First-principles data

Within r2SCAN+rVV10, monoclinic HgPdS₂ in P2₁/c, #14 is found to have an E_form of -0.35 eV/atom.
Within r2SCAN+rVV10, rhombohedral HfNF in R-3m, #166 is found to have an E_form of -2.86 eV/atom.
Within r²SCAN, cubic LiYZnAl in F-43m, #216 is found to have an E_form of -0.21 eV/atom.
monoclinic ZrNI in C2/c, #15 was studied in r2SCAN+D4, where its E_form equals -1.68 eV/atom.
La2In in P63/mmc was studied in r²SCAN, where its E_form equals -0.48 eV/atom.
Within r²SCAN, YbIn3 in Pm-3m is found to have an E_form of -0.48 eV/atom.
Within r2SCAN+rVV10, rhombohedral K₄ZnAs₂ in R-3m, #166 is found to have an E_form of -0.57 eV/atom.
rhombohedral CsAgTa₂O₆ in R3m, #160 was studied in r²SCAN, where its E_form equals -2.40 eV/atom.
Within r²SCAN, Ta3SbS6 in Cm is found to have an E_form of -1.01 eV/atom.
Within r2SCAN+rVV10, orthorhombic Cd₂SbBF₄ in P2₁2₁2₁, #19 is found to have an E_form of -2.03 eV/atom.
orthorhombic Hf₃Nb₃H in Pmm2, #25 was studied in r²SCAN, where its E_form equals -0.06 eV/atom.
NaNH2 in Amm2 was studied in r2SCAN+D3, where its E_form equals -0.41 eV/atom. When NaNH2 (Fddd) is measured, the formation enthalpy is -123.8 kJ/mol (298.15 K).
SrHBr in P4/nmm was studied in rev-vdW-DF2, where its E_form equals -1.49 eV/atom.
Within r2SCAN+rVV10, NaCl-type CuI is found to have an E_form of 0.03 eV/atom. In the lab, CuI (F-43m) shows a formation enthalpy of -67.8 kJ/mol (298.15 K).
monoclinic Ca₅P₈ in C2/m, #12 was studied in r2SCAN+rVV10, where its E_form equals -1.09 eV/atom.
tetragonal Tl₃AlF₆ in I4/mmm, #139 was studied in HSE06, where its E_form equals -2.55 eV/atom.
trigonal Sr₆CdH₁₂Br₂ in P-3, #147 was studied in r²SCAN, where its E_form equals -0.82 eV/atom.
Within r²SCAN, Pb2OClF in Cmme is found to have an E_form of -1.77 eV/atom.
Within r2SCAN+rVV10, Ruddlesden-Popper Rb₃Cd₂Cl₇ is found to have an E_form of -1.90 eV/atom.
Within r²SCAN, Na2Zn(N3)4 in C2/m is found to have an E_form of 0.14 eV/atom.
Within r²SCAN, orthorhombic Li₂Si₃B₂O₁₀ in Fdd2, #43 is found to have an E_form of -2.79 eV/atom.
hexagonal HfPdGe in P-62m, #189 was studied in r²SCAN, where its E_form equals -0.82 eV/atom.
tetragonal Ca₄Pt₃ in P4/mmm, #123 was studied in r²SCAN, where its E_form equals -0.87 eV/atom.
rhombohedral Ge₂H in R-3m, #166 was studied in HSE06+D3, where its E_form equals 0.10 eV/atom.
Within r2SCAN+rVV10, hexagonal LaZn₃P₃ in P6₃/mmc, #194 is found to have an E_form of -0.74 eV/atom.
InAlHfS5 in P-3m1 was studied in r2SCAN+rVV10, where its E_form equals -1.28 eV/atom.
Within PBEsol, cubic Y₂MgSn in Fm-3m, #225 is found to have an E_form of -0.47 eV/atom.
Within r²SCAN, rhombohedral HoCuSnCl₆ in R3, #146 is found to have an E_form of -1.64 eV/atom.
cubic LiNiSb in F-43m, #216 was studied in r²SCAN, where its E_form equals -0.36 eV/atom.
Within B3LYP, monoclinic Na₂Cr₂O₇ in C2/m, #12 is found to have an E_form of -1.88 eV/atom. Experimentally, Na2Cr2O7 (P-1) has a formation enthalpy of -1978.6 kJ/mol (298 K).
Within LDA, Cs2Mg4In2P3 in I4/mmm is found to have an E_form of -0.51 eV/atom.
Within HSE06, CsMgAlF6 in Imma is found to have an E_form of -3.61 eV/atom.